Computed values

Task: estimate the r2SCAN + Landauer transport result for Ru at the Σ3 (112)[1-10] symmetric tilt grain boundary (coherent twin) in bcc W (substituting for W, 1.36 solute atoms per nm²) (remark: this method missed its lab check on pure metals' clean boundaries; the functionals differ widely on the added resistance; may not be converged).
Answer: added area-specific resistance vs. the undoped boundary 0.014 fΩ m², specific resistance 1.01 fΩ m², average electron reflection coefficient 45.8 % and area-normalised Landauer conductance, G/A 0.4542 ×10¹⁵ S/m²

Task: estimate the CCSD(T)//ωB97X-D3(BJ) result for the gas-phase dissociative electron attachment e⁻ + AlMe2(OPh) → AlMe2 + OPh⁻ (remark: not checked against measurements).
Answer: thermodynamic threshold (T = 0 K) 2.20 eV